Calculated properties

scheelite hafnium germanate ((001) in-plane biaxial strain of -3%) was studied in DFT (PBEsol), where its calculated minimum direct band gap equals 4.661 eV. half-Heusler TaFeSb was studied in GW (G0W0@PBE), where its calculated minimum direct band gap equals 1.062 eV. Within GW (G0W0@PBE), LiCoO2 [P6_3mc] (remark: doubtful: differences from other cells or methods may come from unequal k-meshes, smearings or other settings) is found to have a calculated minimum direct band gap of 1.988 eV. Within HSE06 hybrid DFT, Sc2GaN3 [P-3m1] (-1% biaxial strain in the (0001) plane) is found to have a calculated minimum direct band gap of 3.133 eV.